Relaxed structures from a DFT study of one He atom in amorphous GeO2

They can include metastable forms, forms that only their symmetry keeps from distorting, and reference structures, such as a clean host or a free molecule. Many lattices were held, and may come from another functional. Learned potentials proposed many of the starting structures, and made any amorphous part.

A cell of the film with one added He (36 Ge, 1 He and 72 O atoms), relaxed in r2SCAN+rVV10:
109
Lattice="11.4426 -0.0676 -0.373 -0.0677 12.4195 0.459 -0.3731 0.459 12.6983" pbc="T T T"
O 5.96 0.055 -0.012
Ge 0.898 6.266 0.204
O 10.011 7.98 0.71
Ge 9.809 11.549 0.735
O 3.02 10.3 0.832
Ge 11.025 1.754 0.89
O 0.99 2.796 0.861
O 9.591 2.77 1.036
O 6.06 7.014 1.301
Ge 6.961 0.111 1.423
Ge 7.412 5.894 1.361
O 7.12 4.214 1.632
O 11.008 10.71 1.711
O 8.629 12.269 1.808
O 0.918 6.077 1.973
Ge 8.196 2.911 2.104
O 6.956 1.669 2.212
O 1.546 8.738 2.171
Ge 9.409 7.967 2.359
Ge 2.695 10.008 2.544
O 8.473 6.507 2.617
O 8.6 9.494 2.558
O -0.029 0.971 2.784
O 6.268 11.225 2.865
Ge 0.913 7.419 3.109
O 4.079 9.327 3.332
O 10.788 7.764 3.406
O 1.991 11.344 3.429
Ge 0.251 11.673 3.448
O 8.944 3.203 3.661
Ge 7.406 10.153 3.66
O 6.592 8.771 4.305
O 1.931 7.431 4.54
O 6.895 4.89 4.647
Ge 4.897 8.501 4.616
O 11.084 10.894 4.557
O 4.792 6.748 4.721
O 8.177 11.096 4.904
Ge 8.174 3.781 5.111
O 0.77 5.276 5.681
Ge 6.011 5.955 5.706
Ge 9.736 11.086 5.675
O 7.394 2.397 5.856
O -0.158 2.7 5.858
O 9.833 0.227 5.996
O 9.371 4.606 6.115
Ge 1.281 6.897 6.09
O 1.271 0.377 6.225
Ge 11.091 4.213 6.213
O 4.578 9.165 6.208
O 7.134 7.09 6.433
O -0.187 7.673 6.607
Ge -0.192 1.211 6.775
O 9.757 9.873 6.932
O 5.214 5.077 7.005
O 2.095 10.018 7.106
O 2.593 7.212 7.215
O 4.812 2.196 7.337
Ge 6.574 2.086 7.356
Ge 3.337 8.798 7.38
Ge 10.495 8.422 7.559
O 6.977 0.416 7.681
Ge 1.932 11.63 7.765
O 11.093 1.587 8.106
Ge 7.538 7.355 8.116
O 9.275 7.351 8.211
O 0.227 4.388 8.251
O 3.44 12.231 8.397
Ge 3.759 1.455 8.528
O 6.985 3.352 8.528
O 2.34 2.462 8.557
Ge 5.893 4.745 8.594
O 6.836 8.881 8.606
O 3.988 8.823 8.998
O 0.717 11.531 9.027
Ge 0.728 2.912 9.078
O 6.861 6.104 9.161
O 0.161 8.747 9.271
O 8.579 11.109 9.547
O 4.496 4.483 9.626
Ge 5.532 9.249 9.713
Ge 7.089 12.013 9.666
O 5.727 10.961 10.049
Ge 0.648 10.191 10.143
O 4.39 1.262 10.151
O 7.228 0.858 10.436
O 0.522 3.151 10.785
He 8.856 3.74 10.763
O 8.848 8.55 10.763
O 2.218 10.065 10.91
Ge 9.241 10.254 10.922
O 10.945 10.614 11.007
Ge 5.769 1.451 11.213
O 5.648 8.418 11.248
Ge 4.543 4.214 11.372
O 5.915 3.145 11.67
O 10.402 6.228 11.84
O 3.13 3.335 11.946
Ge 1.445 3.815 12.118
Ge 9.131 7.405 12.067
O 1.608 5.563 12.173
O 4.802 5.723 12.17
O 10.356 1.001 12.328
O 0.715 8.377 12.338
O 7.695 6.492 12.418
O 8.539 10.985 12.352
Ge 4.842 7.443 12.451
Ge 2.178 9.367 12.531
O 3.267 8.035 12.848

A cell of the film with one added He (36 Ge, 1 He and 72 O atoms), relaxed in r2SCAN+rVV10:
109
Lattice="11.4426 -0.0676 -0.373 -0.0677 12.4195 0.459 -0.3731 0.459 12.6983" pbc="T T T"
O 5.958 0.059 -0.016
O 10.006 7.976 0.702
Ge 9.799 11.547 0.726
O 3.017 10.303 0.828
Ge 11.012 1.752 0.878
O 0.977 2.795 0.851
O 9.575 2.763 1.022
O 6.059 7.02 1.3
Ge 6.955 0.109 1.421
Ge 7.405 5.893 1.358
O 7.109 4.213 1.63
O 11.001 10.707 1.7
O 8.621 12.262 1.804
O 0.902 6.076 1.966
Ge 8.187 2.91 2.099
O 6.951 1.664 2.215
O 1.545 8.734 2.158
Ge 9.403 7.967 2.351
Ge 2.689 10.008 2.539
O 8.471 6.504 2.611
O 8.591 9.492 2.55
O -0.04 0.97 2.771
O 6.26 11.22 2.859
Ge 0.907 7.42 3.1
O 4.071 9.328 3.331
O 10.784 7.773 3.398
O 1.981 11.342 3.424
Ge 0.241 11.672 3.437
O 8.939 3.208 3.653
Ge 7.399 10.15 3.656
O 6.585 8.766 4.299
O 1.924 7.437 4.531
O 11.073 10.899 4.548
O 6.89 4.898 4.642
Ge 4.891 8.502 4.615
O 4.784 6.75 4.726
O 8.167 11.094 4.902
Ge 8.17 3.789 5.103
He 4.722 12.436 5.401
O 0.764 5.288 5.679
Ge 6.008 5.96 5.707
Ge 9.729 11.096 5.668
O -0.162 2.712 5.848
O 7.395 2.405 5.855
O 9.824 0.243 5.979
O 9.366 4.616 6.105
Ge 1.274 6.909 6.084
O 1.261 0.383 6.219
Ge 11.085 4.222 6.208
O 4.575 9.171 6.206
O 7.131 7.097 6.431
O -0.194 7.691 6.593
Ge -0.2 1.223 6.763
O 9.758 9.893 6.935
O 5.218 5.079 7.007
O 2.093 10.033 7.1
O 2.584 7.227 7.21
O 4.813 2.21 7.337
Ge 6.575 2.095 7.355
Ge 3.333 8.811 7.378
Ge 10.494 8.437 7.551
O 6.976 0.425 7.68
Ge 1.925 11.642 7.763
O 11.091 1.594 8.096
Ge 7.54 7.366 8.113
O 0.22 4.395 8.248
O 9.277 7.364 8.203
O 3.434 12.244 8.392
Ge 3.758 1.467 8.524
O 6.991 3.358 8.53
O 2.34 2.476 8.557
Ge 5.898 4.751 8.597
O 6.832 8.89 8.601
O 3.984 8.837 8.996
O 0.714 11.54 9.028
Ge 0.724 2.918 9.072
O 6.861 6.116 9.159
O 0.164 8.754 9.261
O 8.576 11.115 9.543
O 4.501 4.492 9.627
Ge 5.531 9.259 9.71
Ge 7.089 12.022 9.666
O 5.727 10.969 10.049
O 4.394 1.272 10.145
Ge 0.644 10.196 10.14
O 7.229 0.866 10.437
O 0.517 3.151 10.779
O 8.835 8.549 10.757
O 2.213 10.069 10.91
Ge 9.233 10.252 10.915
O 10.937 10.61 11.003
Ge 5.769 1.459 11.212
O 5.646 8.424 11.244
Ge 4.54 4.22 11.372
O 5.912 3.151 11.673
O 10.39 6.23 11.827
O 3.125 3.34 11.943
Ge 1.439 3.817 12.113
Ge 9.117 7.404 12.06
O 1.598 5.564 12.17
O 4.797 5.727 12.175
O 10.344 0.999 12.316
O 0.712 8.375 12.328
O 8.529 10.98 12.346
O 7.684 6.489 12.413
Ge 4.842 7.449 12.449
Ge 2.174 9.367 12.529
O 3.265 8.037 12.843
Ge 0.51 6.726 12.895

A cell of the film with one added He (36 Ge, 1 He and 72 O atoms), relaxed in r2SCAN+rVV10:
109
Lattice="11.4426 -0.0676 -0.373 -0.0677 12.4195 0.459 -0.3731 0.459 12.6983" pbc="T T T"
O 5.97 0.056 -0.009
Ge 0.888 6.257 0.202
O 10.01 7.972 0.706
Ge 9.806 11.539 0.739
O 3.02 10.299 0.835
Ge 11.024 1.743 0.89
O 0.99 2.784 0.861
O 9.589 2.757 1.034
O 6.062 7.011 1.308
Ge 6.964 0.107 1.429
Ge 7.41 5.887 1.363
O 7.122 4.207 1.635
O 11.007 10.698 1.712
O 8.631 12.257 1.817
O 0.908 6.068 1.972
Ge 8.2 2.905 2.109
O 6.962 1.661 2.223
O 1.556 8.724 2.161
Ge 9.407 7.962 2.355
Ge 2.696 10.001 2.546
O 8.477 6.499 2.616
O 8.594 9.486 2.554
O -0.03 0.961 2.784
O 6.266 11.219 2.866
Ge 0.911 7.413 3.104
O 4.079 9.322 3.336
O 10.789 7.768 3.401
O 1.987 11.33 3.436
Ge 0.247 11.662 3.45
O 8.948 3.204 3.665
Ge 7.403 10.145 3.661
O 6.59 8.764 4.307
O 1.928 7.431 4.536
O 6.898 4.892 4.648
Ge 4.896 8.496 4.622
O 11.078 10.89 4.559
O 4.789 6.744 4.728
O 8.172 11.087 4.908
He 3.027 3.346 4.978
Ge 8.171 3.777 5.114
O 0.745 5.298 5.686
Ge 6.011 5.952 5.71
Ge 9.732 11.096 5.677
O 7.386 2.394 5.855
O -0.142 2.712 5.855
O 9.828 0.25 5.973
O 9.363 4.595 6.129
Ge 1.269 6.914 6.089
O 1.267 0.374 6.228
Ge 11.087 4.217 6.22
O 4.575 9.164 6.212
O 7.13 7.093 6.435
O -0.188 7.721 6.59
Ge -0.192 1.22 6.767
O 5.222 5.071 7.01
O 9.762 9.907 6.957
O 2.094 10.024 7.111
O 2.582 7.22 7.216
O 4.815 2.197 7.341
Ge 6.576 2.084 7.359
Ge 3.334 8.802 7.385
Ge 10.494 8.443 7.559
O 6.982 0.415 7.685
Ge 1.928 11.634 7.775
O 11.093 1.592 8.1
Ge 7.54 7.36 8.117
O 9.277 7.361 8.2
O 0.231 4.39 8.257
O 3.438 12.234 8.402
Ge 3.763 1.457 8.532
O 6.993 3.348 8.533
O 2.345 2.466 8.564
Ge 5.903 4.744 8.601
O 6.834 8.883 8.609
O 3.986 8.829 9.003
O 0.719 11.535 9.041
Ge 0.73 2.911 9.08
O 6.869 6.106 9.163
O 0.161 8.749 9.274
O 4.506 4.487 9.633
O 8.583 11.108 9.552
Ge 5.532 9.251 9.718
Ge 7.094 12.014 9.671
O 5.733 10.961 10.057
O 4.403 1.265 10.152
Ge 0.649 10.189 10.151
O 7.237 0.86 10.441
O 0.522 3.14 10.787
O 8.84 8.545 10.762
O 2.217 10.06 10.92
Ge 9.239 10.248 10.926
O 10.943 10.604 11.016
Ge 5.779 1.454 11.217
O 5.646 8.415 11.251
Ge 4.546 4.214 11.377
O 5.919 3.147 11.677
O 10.394 6.222 11.834
O 3.131 3.331 11.947
Ge 1.446 3.806 12.12
Ge 9.123 7.398 12.065
O 1.601 5.554 12.175
O 4.798 5.719 12.184
O 10.352 0.99 12.328
O 0.715 8.366 12.334
O 7.688 6.486 12.418
O 8.534 10.976 12.356
Ge 4.843 7.442 12.459
Ge 2.175 9.36 12.54
O 3.268 8.032 12.857

A cell of the film with one added He (36 Ge, 1 He and 72 O atoms), relaxed in r2SCAN+rVV10:
109
Lattice="11.4426 -0.0676 -0.373 -0.0677 12.4195 0.459 -0.3731 0.459 12.6983" pbc="T T T"
O 5.963 0.058 -0.015
Ge 0.895 6.267 0.206
O 10.012 7.974 0.714
Ge 9.804 11.547 0.735
O 3.018 10.3 0.833
Ge 11.017 1.753 0.884
O 0.981 2.799 0.857
O 9.579 2.764 1.025
O 6.057 7.014 1.303
Ge 6.958 0.111 1.424
Ge 7.408 5.894 1.362
O 7.115 4.213 1.631
O 11.004 10.709 1.712
O 8.624 12.265 1.809
O 0.917 6.077 1.975
Ge 8.191 2.91 2.101
O 6.952 1.667 2.215
O 1.538 8.74 2.174
Ge 9.406 7.965 2.362
Ge 2.692 10.007 2.545
O 8.468 6.505 2.62
O 8.598 9.492 2.558
O -0.034 0.973 2.779
O 6.264 11.222 2.863
Ge 0.909 7.419 3.111
O 4.074 9.323 3.333
O 10.784 7.76 3.411
O 1.99 11.347 3.426
Ge 0.249 11.676 3.445
O 8.945 3.204 3.656
He 2.634 3.74 3.661
Ge 7.404 10.154 3.661
O 6.591 8.772 4.307
O 1.929 7.429 4.541
O 6.895 4.888 4.647
Ge 4.897 8.499 4.616
O 11.086 10.901 4.558
O 4.793 6.747 4.722
O 8.178 11.102 4.9
Ge 8.177 3.782 5.108
O 0.781 5.268 5.685
Ge 6.012 5.954 5.708
Ge 9.736 11.085 5.674
O 7.405 2.397 5.86
O -0.168 2.696 5.863
O 9.833 0.219 6.009
O 9.374 4.613 6.107
Ge 1.286 6.891 6.092
O 1.272 0.38 6.23
Ge 11.092 4.212 6.213
O 4.579 9.164 6.209
O 7.136 7.088 6.435
O -0.187 7.657 6.611
Ge -0.193 1.208 6.783
O 9.751 9.861 6.92
O 5.216 5.075 7.007
O 2.097 10.021 7.106
O 2.596 7.214 7.216
O 4.814 2.197 7.33
Ge 6.577 2.087 7.356
Ge 3.339 8.8 7.381
Ge 10.496 8.418 7.557
O 6.978 0.417 7.682
Ge 1.933 11.632 7.768
O 11.096 1.588 8.114
Ge 7.541 7.355 8.118
O 9.278 7.348 8.215
O 0.223 4.389 8.254
O 3.439 12.233 8.403
Ge 3.762 1.461 8.524
O 6.986 3.351 8.532
O 2.345 2.471 8.557
Ge 5.894 4.745 8.598
O 6.838 8.881 8.607
O 3.99 8.83 8.999
O 0.713 11.529 9.025
Ge 0.73 2.914 9.08
O 6.856 6.107 9.163
O 0.162 8.747 9.268
O 8.581 11.109 9.547
O 4.496 4.483 9.628
Ge 5.535 9.252 9.714
Ge 7.093 12.016 9.667
O 4.4 1.271 10.145
Ge 0.645 10.19 10.142
O 5.732 10.963 10.052
O 7.234 0.861 10.437
O 0.525 3.152 10.786
O 8.845 8.549 10.765
O 2.216 10.065 10.909
Ge 9.239 10.252 10.922
O 10.944 10.61 11.008
Ge 5.775 1.456 11.212
O 5.648 8.422 11.249
Ge 4.543 4.215 11.373
O 5.918 3.15 11.672
O 10.4 6.228 11.84
O 3.131 3.336 11.952
Ge 1.446 3.817 12.12
Ge 9.128 7.403 12.069
O 1.607 5.565 12.175
O 4.801 5.724 12.171
O 10.35 0.998 12.324
O 0.715 8.377 12.339
O 7.692 6.492 12.42
O 8.536 10.98 12.352
Ge 4.843 7.445 12.452
Ge 2.178 9.367 12.529
O 3.266 8.036 12.847

A cell of the film with one added He (36 Ge, 1 He and 72 O atoms), relaxed in r2SCAN+rVV10:
109
Lattice="11.4426 -0.0676 -0.373 -0.0677 12.4195 0.459 -0.3731 0.459 12.6983" pbc="T T T"
O 5.948 0.054 -0.024
O 9.992 7.975 0.695
Ge 9.784 11.541 0.726
O 0.965 2.788 0.844
O 3.003 10.304 0.827
Ge 11.001 1.747 0.874
O 9.564 2.758 1.02
O 6.049 7.01 1.295
Ge 6.939 0.104 1.416
Ge 7.397 5.886 1.353
O 7.101 4.207 1.626
O 10.984 10.703 1.703
O 8.607 12.259 1.803
O 0.888 6.074 1.964
Ge 8.176 2.902 2.096
O 6.934 1.66 2.206
O 1.531 8.732 2.152
Ge 9.39 7.965 2.345
O 8.572 9.487 2.544
Ge 2.674 10.006 2.537
O 8.464 6.498 2.604
O -0.052 0.968 2.77
O 6.245 11.218 2.858
Ge 0.893 7.419 3.096
O 4.055 9.323 3.326
O 10.77 7.774 3.393
O 1.965 11.338 3.424
Ge 0.225 11.67 3.438
O 8.924 3.2 3.652
Ge 7.383 10.145 3.654
O 6.568 8.764 4.299
O 1.911 7.439 4.528
O 11.057 10.899 4.549
O 6.876 4.897 4.635
Ge 4.873 8.501 4.614
O 4.767 6.749 4.727
O 8.151 11.083 4.903
Ge 8.149 3.782 5.099
O 0.73 5.298 5.664
Ge 5.994 5.958 5.703
Ge 9.713 11.096 5.669
O 7.367 2.401 5.847
O -0.169 2.711 5.841
O 9.801 0.249 5.97
O 9.345 4.6 6.109
Ge 1.253 6.913 6.078
O 1.241 0.377 6.224
Ge 11.068 4.22 6.2
O 4.551 9.174 6.202
Ge 11.223 1.156 6.386
O 7.12 7.092 6.428
O -0.208 7.709 6.584
O 9.751 9.905 6.947
O 5.209 5.074 7.003
O 2.071 10.026 7.109
O 2.564 7.223 7.206
O 4.797 2.201 7.328
Ge 6.559 2.088 7.353
Ge 3.315 8.806 7.377
Ge 10.483 8.441 7.551
O 6.961 0.418 7.678
Ge 1.905 11.638 7.77
O 11.069 1.601 8.091
Ge 7.531 7.359 8.11
O 0.215 4.397 8.234
O 9.267 7.361 8.196
O 3.416 12.24 8.393
Ge 3.745 1.463 8.52
O 6.973 3.348 8.531
O 2.325 2.47 8.569
Ge 5.888 4.747 8.594
O 6.82 8.882 8.597
O 3.972 8.831 8.993
O 0.695 11.538 9.036
Ge 0.707 2.921 9.067
O 6.858 6.106 9.157
O 0.149 8.75 9.265
O 8.568 11.111 9.541
O 4.487 4.496 9.621
Ge 5.52 9.249 9.708
Ge 7.079 12.016 9.663
O 4.393 1.266 10.134
Ge 0.629 10.191 10.145
O 5.721 10.959 10.052
O 7.223 0.862 10.433
O 0.482 3.175 10.769
O 8.82 8.545 10.753
O 2.201 10.065 10.909
Ge 9.219 10.247 10.915
O 10.923 10.604 11.01
Ge 5.763 1.457 11.206
O 5.631 8.406 11.237
He 1.641 0.509 11.294
Ge 4.517 4.215 11.364
O 5.892 3.15 11.668
O 10.381 6.227 11.823
O 3.099 3.329 11.92
Ge 1.418 3.817 12.103
Ge 9.106 7.398 12.055
O 1.589 5.562 12.173
O 4.767 5.717 12.178
O 10.33 0.992 12.314
O 0.702 8.373 12.325
O 8.513 10.976 12.345
O 7.675 6.48 12.408
Ge 4.826 7.439 12.448
Ge 2.163 9.365 12.529
Ge 0.5 6.724 12.893
O 3.255 8.039 12.851

A cell of the film with one added He (36 Ge, 1 He and 72 O atoms), relaxed in r2SCAN+rVV10:
109
Lattice="11.4426 -0.0676 -0.373 -0.0677 12.4195 0.459 -0.3731 0.459 12.6983" pbc="T T T"
O 5.987 0.044 -0.022
O 3.652 7.545 0.159
O 10.031 7.95 0.696
Ge 9.833 11.52 0.719
O 3.03 10.273 0.825
Ge 11.05 1.721 0.884
O 1.013 2.767 0.861
O 9.617 2.734 1.031
O 6.078 6.977 1.298
Ge 6.987 0.087 1.413
Ge 7.433 5.861 1.35
O 7.149 4.18 1.622
O 11.029 10.676 1.697
O 8.653 12.238 1.792
O 0.927 6.037 1.961
Ge 8.227 2.881 2.104
O 6.989 1.637 2.218
O 1.577 8.692 2.157
Ge 9.429 7.939 2.346
Ge 2.714 9.973 2.538
O 8.495 6.478 2.603
O 8.625 9.467 2.55
O -0.008 0.935 2.778
O 6.29 11.195 2.845
Ge 0.933 7.38 3.098
O 4.101 9.302 3.327
O 10.81 7.738 3.393
O 2.004 11.301 3.43
Ge 0.265 11.636 3.44
Ge 7.429 10.13 3.649
O 8.975 3.184 3.66
O 6.618 8.747 4.296
O 1.947 7.388 4.531
O 6.924 4.87 4.641
Ge 4.924 8.48 4.61
O 11.094 10.866 4.551
O 4.815 6.727 4.715
O 8.192 11.083 4.891
Ge 8.202 3.762 5.109
O 0.805 5.235 5.703
Ge 6.032 5.93 5.699
Ge 9.748 11.058 5.669
O 7.423 2.376 5.855
O -0.152 2.669 5.867
O 9.846 0.191 6.005
O 9.395 4.588 6.115
Ge 1.306 6.864 6.088
O 1.285 0.35 6.22
Ge 11.112 4.181 6.227
O 4.605 9.146 6.202
O 7.147 7.069 6.431
O -0.167 7.636 6.603
Ge -0.179 1.177 6.779
O 9.758 9.829 6.911
O 5.237 5.042 6.992
O 2.115 9.995 7.087
O 2.62 7.193 7.205
Ge 6.593 2.059 7.347
O 4.83 2.168 7.317
Ge 3.361 8.781 7.37
Ge 10.508 8.389 7.549
O 6.994 0.39 7.675
Ge 1.953 11.604 7.755
O 11.11 1.545 8.112
Ge 7.552 7.328 8.115
O 9.289 7.319 8.206
O 0.237 4.346 8.27
O 3.464 12.2 8.384
Ge 3.783 1.425 8.512
O 6.996 3.32 8.528
O 2.357 2.423 8.551
Ge 5.905 4.714 8.587
O 6.851 8.853 8.608
O 4.002 8.816 8.991
O 0.743 11.501 9.02
Ge 0.746 2.866 9.084
O 6.868 6.076 9.156
O 0.175 8.722 9.259
O 8.603 11.084 9.536
O 4.504 4.46 9.615
Ge 5.548 9.227 9.714
Ge 7.113 11.989 9.661
O 4.427 1.24 10.13
Ge 0.668 10.161 10.136
O 5.755 10.936 10.053
O 7.259 0.836 10.43
O 0.544 3.095 10.792
He 8.875 3.764 10.8
O 8.861 8.521 10.751
O 2.233 10.028 10.91
Ge 9.259 10.224 10.909
O 10.964 10.581 10.999
Ge 5.8 1.435 11.201
O 5.653 8.392 11.247
Ge 4.556 4.19 11.36
O 5.937 3.131 11.652
O 10.412 6.194 11.825
O 3.15 3.303 11.939
Ge 1.466 3.781 12.114
Ge 9.145 7.375 12.055
O 1.619 5.529 12.158
O 4.807 5.695 12.166
O 10.383 0.972 12.318
O 0.728 8.338 12.326
O 8.559 10.956 12.339
O 7.708 6.465 12.405
Ge 4.853 7.414 12.452
Ge 2.187 9.332 12.532
Ge 0.533 6.687 12.89

A cell of the film with one added He (36 Ge, 1 He and 72 O atoms), relaxed in r2SCAN+rVV10:
109
Lattice="11.9924 -0.0531 -0.4534 -0.0619 13.0124 -0.0189 -0.4539 0.0146 11.75" pbc="T T T"
O 10.19 2.928 -0.346
Ge 7.86 6.189 -0.258
Ge 10.525 12.737 -0.316
Ge 1.095 11.471 0.136
O 6.158 6.486 0.175
O 6.063 2.427 0.367
Ge 11.752 3.287 0.393
O 4.674 12.86 0.536
O 11.716 0.779 0.597
O 11.644 5.06 0.602
O 9.12 12.617 0.713
O 8.769 5.501 1.042
O 4.492 10.084 1.012
Ge 8.376 11.043 0.962
Ge 5.196 11.572 1.598
Ge 10.402 5.722 1.665
Ge 5.499 3.141 1.848
O 4.106 4.249 1.767
O 9.576 10.091 1.808
O 6.907 11.304 1.869
O 1.227 11.736 1.87
O 10.592 7.435 1.979
O 2.496 1.177 2.1
Ge 0.906 0.412 2.295
O 6.83 4.132 2.426
O 0.015 2.793 2.528
Ge 9.552 8.621 2.751
O 7.838 8.242 2.895
O 5.093 1.891 3.045
O 4.459 12.106 3.094
Ge 3.805 0.714 3.216
O 10.472 4.849 3.199
Ge 3.667 4.776 3.385
Ge 11.191 3.269 3.539
O 3.046 6.409 3.563
O 0.351 0.468 3.953
O 2.581 3.538 3.99
O 5.262 8.063 3.956
O 9.871 2.225 4.066
Ge 6.728 4.607 4.123
Ge 6.947 7.778 4.343
O 10.231 8.992 4.317
O 5.029 4.739 4.503
O 7.487 6.113 4.606
O 3.077 0.624 4.828
Ge 3.827 7.436 4.774
O 1.492 11.132 4.788
O 7.39 3.255 4.973
Ge 1.453 12.847 5.103
O 2.584 8.595 5.201
O 0.233 3.245 5.409
Ge 9.012 2.837 5.462
Ge 1.924 3.633 5.606
Ge 10.984 8.341 5.742
O 7.38 8.767 5.732
O -0.173 6.863 5.976
Ge 1.776 9.917 6.016
O 9.895 4.223 6.112
O 2.115 5.293 6.112
O 4.439 6.702 6.263
O 0.985 0.317 6.712
O 0.227 9.507 6.735
O 8.608 1.743 6.774
O 2.649 2.686 6.872
O 9.825 8.054 7.021
Ge 0.998 6.2 7.101
O 5.852 1.439 7.333
Ge 8.102 8.278 7.255
O 2.609 10.789 7.277
O 6.99 4.11 7.499
Ge 1.999 1.31 7.746
Ge 7.265 2.379 7.743
Ge 10.548 4.424 7.736
O 7.172 6.899 7.841
Ge 3.853 7.266 7.81
O 4.543 8.88 7.837
O 2.076 7.327 7.931
O 5.305 11.606 7.898
O 0.173 5.138 8.228
Ge 4.007 10.474 8.28
Ge 5.067 0.264 8.362
O 3.329 0.374 8.374
Ge 7.693 5.366 8.502
O 7.94 9.454 8.549
O 10.587 2.92 8.624
O 9.447 5.48 8.595
O 1.038 1.835 9.094
O 4.519 6.38 9.184
O 7.813 2.319 9.412
Ge 9.511 2.225 9.813
O 9.916 0.523 9.914
O 5.642 0.603 9.982
O 3.619 10.742 9.965
O 7.184 5.102 10.15
Ge 7.431 9.07 10.181
O 5.706 8.801 10.305
He -0.246 7.465 10.396
Ge 4.803 7.323 10.657
Ge 1.509 1.61 10.771
O 3.2 2.068 10.873
O 8.226 7.679 10.934
O 1.305 12.893 11.041
O 3.245 7.985 11.105
O 7.717 10.547 11.052
O 10.914 11.256 11.069
Ge 4.664 1.216 11.283
Ge 3.127 9.727 11.31
O 1.405 9.989 11.471
O 0.689 2.917 11.627

A cell of the film with one added He (36 Ge, 1 He and 72 O atoms), relaxed in r2SCAN+rVV10:
109
Lattice="11.9924 -0.0531 -0.4534 -0.0619 13.0124 -0.0189 -0.4539 0.0146 11.75" pbc="T T T"
O 10.192 2.932 -0.347
Ge 7.857 6.189 -0.268
Ge 10.529 12.741 -0.315
Ge 1.098 11.474 0.145
O 6.157 6.485 0.171
O 6.062 2.431 0.363
Ge 11.754 3.289 0.392
O 4.678 12.863 0.536
O 11.717 0.785 0.601
O 11.644 5.062 0.599
O 9.123 12.619 0.711
O 8.768 5.495 1.028
O 4.497 10.086 1.015
Ge 8.378 11.045 0.957
Ge 5.2 11.575 1.598
Ge 10.397 5.72 1.658
Ge 5.496 3.146 1.843
O 4.103 4.256 1.763
O 9.575 10.089 1.802
O 6.911 11.308 1.868
O 1.225 11.742 1.879
O 10.585 7.433 1.971
O 2.501 1.181 2.101
Ge 0.909 0.422 2.298
O 6.823 4.141 2.42
O 0.019 2.798 2.528
Ge 9.546 8.619 2.745
O 7.832 8.239 2.888
O 5.096 1.896 3.042
O 4.464 12.11 3.095
Ge 3.81 0.718 3.217
O 10.464 4.848 3.193
Ge 3.662 4.777 3.383
Ge 11.19 3.272 3.537
O 3.04 6.408 3.561
O 5.257 8.059 3.948
O 0.356 0.477 3.957
O 2.58 3.537 3.992
O 9.873 2.224 4.064
Ge 6.724 4.608 4.119
Ge 6.942 7.777 4.338
O 10.226 8.99 4.31
O 5.025 4.741 4.5
O 7.483 6.113 4.606
O 3.083 0.625 4.83
Ge 3.821 7.438 4.77
O 1.49 11.136 4.79
O 7.386 3.248 4.959
Ge 1.458 12.851 5.103
O 2.582 8.599 5.197
O 0.229 3.257 5.409
Ge 9.008 2.836 5.455
Ge 1.922 3.638 5.607
Ge 10.978 8.342 5.737
O 7.372 8.771 5.724
O -0.181 6.863 5.974
Ge 1.772 9.92 6.015
O 9.888 4.224 6.107
O 2.115 5.297 6.114
O 4.436 6.707 6.26
O 0.987 0.319 6.712
O 0.223 9.506 6.729
O 8.608 1.743 6.768
O 2.644 2.692 6.876
O 9.817 8.063 7.016
Ge 0.993 6.203 7.098
Ge 8.094 8.286 7.249
O 5.854 1.438 7.33
O 2.599 10.789 7.282
O 6.992 4.11 7.491
He 10.448 11.669 7.505
Ge 1.999 1.313 7.747
Ge 7.267 2.379 7.74
Ge 10.543 4.427 7.73
O 7.166 6.904 7.832
Ge 3.848 7.268 7.807
O 4.536 8.883 7.838
O 2.072 7.331 7.926
O 5.299 11.605 7.897
O 0.168 5.14 8.225
Ge 4 10.476 8.283
Ge 5.067 0.265 8.359
O 3.329 0.379 8.376
Ge 7.689 5.371 8.491
O 7.929 9.459 8.544
O 10.584 2.925 8.62
O 9.442 5.486 8.585
O 1.034 1.83 9.096
O 4.512 6.381 9.181
O 7.815 2.319 9.409
Ge 9.513 2.228 9.812
O 9.92 0.528 9.915
O 5.644 0.602 9.979
O 3.614 10.744 9.968
O 7.177 5.105 10.138
Ge 7.424 9.072 10.178
O 5.7 8.801 10.306
Ge 4.797 7.322 10.655
Ge 1.511 1.61 10.772
O 3.201 2.068 10.869
O 8.221 7.681 10.927
O 7.715 10.549 11.048
O 1.309 12.895 11.048
O 3.243 7.987 11.109
O 10.918 11.259 11.075
Ge 4.666 1.217 11.279
Ge 3.128 9.729 11.316
O 1.407 9.991 11.485
O 0.692 2.918 11.627
